Calculated properties

Calculations on the gas-phase reaction BMe2(nPr) → BHMe2 + propene with transition-state theory on CCSD(T)//ωB97M-V (remark: not checked against measurements) yield a log10 of the HPL rate constant k∞ in s⁻¹ at 200 °C of -2.8, a log10 of the HPL rate constant k∞ in s⁻¹ at 300 °C of -0.1 and a log10 of the HPL rate constant k∞ in s⁻¹ at 400 °C of 1.8.
With B2GP-PLYP-D3(BJ)//ωB97X-D3(BJ), we obtain for the gas-phase dissociative ionization e⁻ + AgCl(PMe3) → AgCl⁺ + PMe3 + 2 e⁻ (remark: not checked against measurements) a thermodynamic energy threshold E_thr at 0 K of 11.86 eV.
With DD-PBE0 on r²SCAN geometries, we obtain for the Ca interstitial defect in hydrogenated a-C with 36 at.% H (electron chemical potential at midgap) (remark: not checked against measurements; the glass is a bond-switching model; charge or spin leaves the guest in some cells) an energetically favored charge state of 1 e.
Calculations on Hf on Ti's site in tetragonal BaTiO3 [P4mm] (with the pure elements as reservoirs) with rev-vdW-DF2 with HSE06 band edges (remark: the perfect host is probably unstable at 0 K; not checked against measurements) yield a formation energy for EF in the middle of the band gap of -0.84 eV and a q minimizing the formation energy E_f(q) at EF = Eg/2 above the VBM of 0.00 e.
Calculations on gaseous RhS⁺ (quintet, cation of: rhodium monosulfide) with ωB97X-D3(BJ) yield a net Hirshfeld charge on the Rh atom of 0.79 e, a net Hirshfeld charge on the S atom of 0.21 e, a Hirshfeld spin density on Rh of 2.34 and a Hirshfeld spin density on S of 1.66.
Calculations on the gas-phase dissociative ionization e⁻ + RuMe4 → RuMe3⁺ + CH3 + 2 e⁻ with r²SCAN-D4//ωB97X-D3(BJ) (remark: not checked against measurements) yield a thermodynamic energy threshold E_thr at 0 K of 9.80 eV.
With ωB97M-V//ωB97X-D3(BJ), we obtain for the I⁻ + Al channel in DEA to gaseous AlI (remark: not checked against measurements) a thermodynamic energy threshold E_thr at 0 K of 0.77 eV.
With optB88-vdW on rev-vdW-DF2 geometries, we obtain for an ordered monolayer of the thiol C4H10S (R-SH → RS* + H*, R = butyl, H* on a surface anion) on bare (001) surface of the monoclinic polymorph of HfO2 (remark: this kind of calculation missed its lab check) a coverage Γ with the lowest energy per adsorbed molecule (2.53 or 3.79) of 2.53 molecules/nm².
With HSE06 on r²SCAN+rVV10 geometries, we obtain for orthorhombic antipolar ZrO2 (space group No. 61, Pbca) containing gadolinium on 6.25% of its cation sites and charge-balancing oxygen vacancies on 1.56% of its O sites (coherent with the (111) plane of the polar phase at 0% biaxial strain, in its own most stable orientation, one SQS supercell (Zr30Gd2O63)) (remark: not checked against measurements; 4f levels left out) a highest occupied state relative to that of the polar Pca2_1 film (anion alignment) of -0.11 eV and a lowest unoccupied level relative to that of the polar Pca21 film, aligned at the anions of -0.21 eV.
With LAK on r²SCAN geometries, we obtain for an In atom (bonded to 5 O; 3.71 Å from the defect) at interstitial H (charge +1; as a hydroxyl; nearest metals In at 2.7 Å, In at 2.7 Å, In at 2.8 Å, In at 3.2 Å and Ga at 3.4 Å) in In-Ga-Zn oxide (amorphous, 2:1:1 metal atomic ratio) (remark: such values missed their lab check, which had only other elements; a learned potential made the glass) a ¹¹⁵In C_Q of 167 MHz.
Calculations on solid Zr2(acac)2(OiPr)6 (P-1 phase, molecular solid, 1 formula unit in each primitive cell) with rev-vdW-DF2 (remark: this method missed its lab check on differences between like compounds; melting and decomposition are ignored; this method overstates metal-organics' vapor pressures, on average over tenfold; the volume may be wrong, to judge by measurements; this functional's sublimation energies depend on the pseudopotentials) yield a log10 vapour pressure (Pa) at 25 °C of -6.0, a log10 vapour pressure (Pa) at 100 °C of -0.3, a log10 vapour pressure (Pa) at 150 °C of 2.4, a log10 vapour pressure (Pa) at 200 °C of 4.5 and a temperature for a sublimation pressure of 1 Torr of 417 K.
Calculations on the aqueous equilibrium [FeCl(H2O)5]²⁺ + Cl⁻ ⇌ [FeCl2(H2O)4]⁺ + H2O with ωB97M-V/SMD//B3LYP-D4 with no outer waters (remark: this method missed its lab check; the method's mean absolute error on like measurements is 8.1 log units) yield a log10 of the complex formation constant at 25 °C of 11.2 and a ΔG°_rxn(25 °C) of -63.9 kJ/mol.
With RPBE, we obtain for the vacancy-mediated Ta self-diffusion jump in elemental tantalum [Im-3m, #229] (d = 2.86 Å, Δ(x, y, z) = (0.5, 0.5, 0.5) in fractional coordinates) (remark: not checked against measurements) a migration energy Em of 0.72 eV.
With PBEsol + Boltzmann transport with a constant relaxation time, we obtain for TiB [Pnma] (r2SCAN structure, axes b < c < a) (remark: the same calculation in r2SCAN missed its lab check on Hall coefficients for a constant mean free path; so anisotropic that a polycrystal's value can lie far from the mean) a weak-field ordinary Hall coefficient at 295 K with the magnetic field along the a axis of 0.557 ×10⁻¹⁰ m³/C, a 295 K ordinary Hall coeff. (low field, B along b, − for electrons, + for holes) of 2.66 ×10⁻¹⁰ m³/C, a normal Hall coefficient at 295 K in a weak magnetic field parallel to c (negative for n-type conduction) of 0.681 ×10⁻¹⁰ m³/C and an ordinary Hall effect (OHE) coefficient averaged over orientations at 295 K (weak field, negative for electrons) of 1.30 ×10⁻¹⁰ m³/C.
With a collision-limit estimate on PBE0-D3(BJ), we obtain for the gas-phase reaction [Ga(SiH3)3]2 → 2 Ga(SiH3)3 (remark: not checked against measurements) an upper bound on log10(k∞/s⁻¹) at 200 °C of 9.4, an upper bound on log10(k∞/s⁻¹) at 300 °C of 11.4 and an upper bound on log10(k∞/s⁻¹) at 400 °C of 12.9.
With optB88-vdW//rev-vdW-DF2, we obtain for the reaction Al(hfac)(CH3)2* → Al(hfac)(CH3)* + CH3* on Ru(0001) (hfac: hexafluoroacetylacetonate) (remark: this method puts whole depositions too far uphill) a reaction energy with each species adsorbed separately of -0.72 eV.
Calculations on the reaction Mo(CO)6 → Mo(CO)5* + CO* on NiAl(110) (clean surface) (surface cell area 0.92 nm², p = 10 Pa) with transition-state theory on optB88-vdW//r²SCAN+rVV10 (remark: r2SCAN+rVV10 missed its lab check on sticking probabilities; the product can fall back, so it assumes a further step that takes 1 s) yield a log₁₀ of the net reaction rate per surface site (s⁻¹) at 150 °C, side reactions ignored of 1.6, a log₁₀ of the net reaction rate per surface site (s⁻¹) at 250 °C, side reactions ignored of -0.1, a log₁₀ of the net reaction rate per surface site (s⁻¹) at 350 °C, side reactions ignored of -2.2 and a log₁₀ of the net reaction rate per surface site (s⁻¹) at 450 °C, side reactions ignored of -3.8.
Calculations on an N atom (in C6H18HfN3; bonded to 2 C and Hf, and to Ti of the surface; one of 2 alike) of the adsorbed product of the step Hf(NMe2)4 → Hf(NMe2)3* + NMe2* on pristine TiN (100) facet (adsorption density 0.86 nm⁻²) with r²SCAN+rVV10 (remark: the program warned about the relaxation's electronic state; the product may have lower forms) yield a bonded N–C distance of 1.46 Å, a bonded N–Hf distance of 2.12 Å, a distance from adsorbate N to the bonded surface Ti atom of 2.36 Å and a height h above the top non-H atom of the adsorbate-free slab of 2.3 Å.
Calculations on a C atom occupying a Zr lattice site (CZr) in zirconium(IV) oxide [Pca2_1, #29] with DD-RSH-CAM (remark: a charge may not be stable; the carriers may be the host's own) yield a transition level (+4/+3) above Ev of 1.39 eV, a transition level (+4/+3) below Ec of 5.08 eV, a triple donor level (+3/+2) above Ev of 1.52 eV and a triple donor level (+3/+2) below Ec of 4.95 eV.
With r²SCAN+rVV10, we obtain for tetragonal (P42/nmc) ZrO2 with Ti on 37.5% of the cation sites (stress-free, one quasi-random Zr20Ti12O64 cell) (remark: the tetragonal cell is distorted, and is tetragonal only on average) a density of 5.441 g/cm^3 and an effective infrared-active mode frequency of 248 1/cm.
With r2SCAN meta-GGA, we obtain for a Zn atom (bonded to 4 O; 2.54 Å from the defect) at an O vacancy holding two H (charge 0; as two H on metals; the missing O was bonded to 1 Ga and 3 Zn; nearest metals Zn at 1.7 Å, Zn at 1.9 Å, Zn at 2.5 Å, Ga at 3.1 Å and In at 3.4 Å) in amorphous InGaZnO4 (remark: not checked against measurements; a learned potential made the glass; with the core hole its sign may differ) a Zn 1s binding energy shift without final-state effects, relative to the Zn average in the defect-free film of 0.50 eV and a defect-induced initial-state shift in the Zn 1s binding energy of the same atom of 0.30 eV.
With ωB97M-V//ωB97X-D3(BJ), we obtain for the gas-phase dissociative electron attachment e⁻ + AlMe2(nBu) → AlMe(nBu) + CH3⁻ (remark: not checked against measurements) a thermodynamic energy threshold E_thr at 0 K of 3.62 eV.
Calculations on a free-standing 1.4 nm thick (111) film of Co [Fm-3m] (7 atomic layers, 300 K, current along [1-21]) with r²SCAN on rescaled PBEsol geometries (remark: not checked against measurements) yield a G_ball/W of 20.0 G₀/nm, a conductance per unit cross-section in the ballistic limit of 1.09 ×10¹⁵ S/m², an area-normalized ballistic conductance relative to bulk of 0.863, a relative conductivity σ/σ_bulk (constant-τ approximation, same τ for both) of 0.864 and a majority-spin ballistic conductance fraction G_maj/(G_maj + G_min) of 49 %.
With transition-state theory on RPBE//r²SCAN+rVV10, we obtain for the reaction SiCl2(g) + Cl* → SiCl3* (insertion in a surface bond) at a surface Si atom on Cl-covered Si(001)-2×1, strained by +1.5% in its plane (2.44 nm² simulation cell) (remark: not checked against measurements) a common logarithm of the barrier-crossing frequency per free site, in s⁻¹, from the gas at 1 Torr and 400 °C of -6.5, a common logarithm of the barrier-crossing frequency per free site, in s⁻¹, from the gas at 1 Torr and 600 °C of -4.7, a common logarithm of the barrier-crossing frequency per free site, in s⁻¹, from the gas at 1 Torr and 800 °C of -3.5 and a common logarithm of the barrier-crossing frequency per free site, in s⁻¹, from the gas at 1 Torr and 1000 °C of -2.6.